Simulation summary

| Formula | Symmetry | Case | Functional | Remark | Result |
|---|---|---|---|---|---|
| W4MoC4 | No. 87 | - | PET-MAD-S 1.6 (machine-learned potential) | - | second-order elastic constant C44 151.8 GPa; Voigt-Reuss-Hill Poisson ratio ν_VRH 0.288; speed of sound (longitudinal, polycrystalline) 6.252 km/s; isotropic aggregate VS 3.409 km/s; Debye temperature ΘD from the average sound velocity 510.2 K |
| Mg3Zn3S2Te4 | No. 1 | - | HSE | - | average nearest-neighbor distance around Mg (CN = 4) 2.688 Å |
| MgCdO2 | No. 122 | - | PET-OMAD-S (machine-learned potential) | - | second-order elastic constant C44 46.56 GPa; Voigt-Reuss-Hill Poisson ratio ν_VRH 0.373; speed of sound (longitudinal, polycrystalline) 5.474 km/s; isotropic aggregate VS 2.464 km/s; Debye temperature ΘD from the average sound velocity 344.3 K |
| ZnVF6 | No. 166 | - | GGA-PBEsol | - | V/N 10.8 Å³ per atom |
| wurtzite BeTe | - | under an applied pressure of 4 GPa | PET-OMat-S (machine-learned potential) | - | V/N 21.3 Å³ per atom |
| ScIn2AlN4 | Cmmm | - | GGA-PBEsol | - | frequency of the lowest Γ-point optical mode (negative values denote imaginary frequencies) 101.0 cm-1 |
| BeCd2ZnTe4 | No. 160 | - | GGA-PBEsol | without LO-TO splitting | highest phonon wavenumber at q = 0 (without LO–TO splitting) 461 cm-1 |
| Lu2WO6 | No. 121 | - | r²SCAN | - | E_form -3.18 eV per atom |
| Cd4HgSe5 | No. 119 | - | r²SCAN | - | E_form -0.66 eV per atom |
| Ti3TaAl4 | No. 12 | - | BEEF-vdW | - | V/N 16.3 Å³ per atom |
| PtRh2 | I4/mmm | - | HSE12+SOC | - | calculated bandgap energy 0.00 eV |
| La3Ni2Au2 | No. 12 | - | rev-vdW-DF2 | doubtful: it includes the strain energy of another functional's geometry | E_form -0.65 eV per atom |